Calculated properties

* Sr₃AuIn₃Ge₂ (strontium gold indium germanide) in P6̄2m, 197Au Mössbauer spectrum: r²SCAN gold quadrupole splitting Δ -0.23 mm/s, EFG tensor eigenvalue V_zz for Au -2.16 ×10²¹ V/m², η of the EFG at Au 0.00
* intermetallic Sc₃Pt₂Au₃ in P6̄2m, 197Au Mössbauer spectrum: r²SCAN gold quadrupole splitting Δ 3.23 mm/s, EFG tensor eigenvalue V_zz for Au 30.4 ×10²¹ V/m², η of the EFG at Au 0.06
* intermetallic NiPd₈Au₂ in P1̄, 197Au Mössbauer spectrum: r²SCAN gold quadrupole splitting Δ -0.30 mm/s, EFG tensor eigenvalue V_zz for Au -2.48 ×10²¹ V/m², η of the EFG at Au 0.94
* Rh3Ir2Pt3 in Immm, 193Ir Mössbauer spectrum: r²SCAN iridium quadrupole splitting Δ 0.09 mm/s
* LaNiIrAs2 in P4/nmm, 193Ir Mössbauer spectrum: r²SCAN iridium quadrupole splitting Δ -1.19 mm/s, EFG tensor eigenvalue V_zz for Ir -7.71 ×10²¹ V/m², η of the EFG at Ir 0.00
* Ba₆AuP₂N in P2₁/c, 197Au Mössbauer spectrum: r2SCAN+rVV10 gold quadrupole splitting Δ -4.48 mm/s, EFG tensor eigenvalue V_zz for Au -42.0 ×10²¹ V/m², η of the EFG at Au 0.19
* La2IrS in R-3m, 193Ir Mössbauer spectrum: r2SCAN+rVV10 iridium quadrupole splitting Δ -1.82 mm/s, EFG tensor eigenvalue V_zz for Ir -11.8 ×10²¹ V/m², η of the EFG at Ir 0.00
* Sr2NiAuP2 in P-6m2, 197Au Mössbauer spectrum: r²SCAN gold quadrupole splitting Δ 5.53 mm/s, EFG tensor eigenvalue V_zz for Au 52.1 ×10²¹ V/m², η of the EFG at Au 0.00
* EuAu₂Si₂ (europium gold silicide) in I4/mmm, 197Au Mössbauer spectrum: r²SCAN gold quadrupole splitting Δ -0.92 mm/s, EFG tensor eigenvalue V_zz for Au -8.68 ×10²¹ V/m², η of the EFG at Au 0.01
* La₂Rh₂AuSi₃ (lanthanum rhodium gold silicide) in Amm2, 197Au Mössbauer spectrum: r²SCAN gold quadrupole splitting Δ 5.16 mm/s, EFG tensor eigenvalue V_zz for Au 48.5 ×10²¹ V/m², η of the EFG at Au 0.11
* intermetallic Zr₄AuZn₃ in Pmm2, 197Au Mössbauer spectrum: r²SCAN gold quadrupole splitting Δ 3.91 mm/s, EFG tensor eigenvalue V_zz for Au 36.6 ×10²¹ V/m², η of the EFG at Au 0.21
* Y₄Ir₂InGe₄ (yttrium iridium indium germanide) in C2/m, 193Ir Mössbauer spectrum: r²SCAN iridium quadrupole splitting Δ 2.05 mm/s, EFG tensor eigenvalue V_zz for Ir 12.1 ×10²¹ V/m², η of the EFG at Ir 0.77
* intermetallic Mg₂IrSn₂ in C2/m, 193Ir Mössbauer spectrum: r²SCAN iridium quadrupole splitting Δ -1.93 mm/s, EFG tensor eigenvalue V_zz for Ir -11.9 ×10²¹ V/m², η of the EFG at Ir 0.59
* intermetallic Sr₅Au₂In in I4/mcm, 197Au Mössbauer spectrum: r²SCAN gold quadrupole splitting Δ -1.54 mm/s, EFG tensor eigenvalue V_zz for Au -13.5 ×10²¹ V/m², η of the EFG at Au 0.70
* Sc4Cu3Au in Pmmm, 197Au Mössbauer spectrum: r²SCAN gold quadrupole splitting Δ 0.96 mm/s, EFG tensor eigenvalue V_zz for Au 9.00 ×10²¹ V/m², η of the EFG at Au 0.17
* Sr2IrCu3Sn4 in P-4m2, 193Ir Mössbauer spectrum: r²SCAN iridium quadrupole splitting Δ -0.48 mm/s, EFG tensor eigenvalue V_zz for Ir -3.13 ×10²¹ V/m², η of the EFG at Ir 0.00